Calculated properties

crystal; symmetry; method; lattice constant a [Å]; lattice constant c [Å]; density [g/cm³]; mean distance to the nearest neighbour [Å]
YCo4Si; No. 187; DFT (PBE); 5.054; 3.721; 7.117; 2.456